The (301) surface of Nb4O12Sr3 [Im-3] was studied in r2SCAN+rVV10, where its surface formation energy equals 1.53 J/m^2.

Within PBEsol, the (11-23) surface of Mg2IrCu3 [R-3m] is found to have a surface formation energy of 1.64 J/m^2.

Within r2SCAN, the (001) surface of tetragonal Mn2Sb [P4/nmm] is found to have a surface formation energy of 0.48 J/m^2.

The (0001) surface of AuZn5 [P-62m] was studied in r2SCAN, where its surface formation energy equals 0.74 J/m^2.